Simulation summary

## ruarsite (AsRuS)
optB88-vdW results
calculated smallest direct gap: 1.222 eV

## MoPdV₂ (P4/nmm, tetragonal)
MACE-MPA-0 (machine-learned potential) results
volume: 14.6 Å³ per atom

## GeIn₂Ni₃ (P6/mmm, hexagonal), at the lattice parameters of Ni₃In₂Sn
AM05 results
density of states within about 0.2 eV of the Fermi level: 0.640 states/eV per atom
largest spin moment on one atom: 0.000 μB

## ordered CsIn₀.₅Ga₀.₅Se₂ (C2, monoclinic)
DFT-r2SCAN results
mean distance from Ga to its 4 nearest neighbours: 2.435 Å
mean distance from In to its 4 nearest neighbours: 2.592 Å

## Ba₃Lu₂O₇ (I4/mmm, tetragonal), +2% biaxial strain parallel to (110)
DFT-PBEsol results
remark: without LO-TO splitting
highest zone-center phonon: 535 cm⁻¹

## AgInSe₃SnTe (P1, triclinic)
DFT-HSE06 results
calculated band gap: 1.50 eV

## BaO₈Pd₄ (R3̄m, rhombohedral)
PET-OMat-S (machine-learned potential) results
remark: without LO-TO splitting
highest zone-center phonon: 510 cm⁻¹

## CCaP₂ (R3̄m, rhombohedral)
PET-MAD-S 1.6 (machine-learned potential) results
elastic constant C44: 2.72 GPa
Poisson's ratio (Hill average): 0.415
longitudinal speed of sound in a polycrystal: 4.859 km/s
transverse speed of sound in a polycrystal: 1.853 km/s
elastic Debye temperature: 209.2 K

## O₇Pb₂Sb₂ (Imma, orthorhombic)
DFT-r2SCAN results
remark: without LO-TO splitting
highest zone-center phonon: 759 cm⁻¹

## In5P4Sb (Imm2), -3.6% biaxial strain in the (100) plane
MACE-MPA-0 (machine-learned potential) results
volume: 27.1 Å³ per atom

## SeSn₃Te₇Zr (Pm, monoclinic)
rVV10 results
bulk modulus: 34 GPa

## zincblende MgSe
GW (G₀W₀@HSE06) results
calculated band gap: 4.64 eV
measured: band gap = 4.05 eV (zinc blende, 300 K)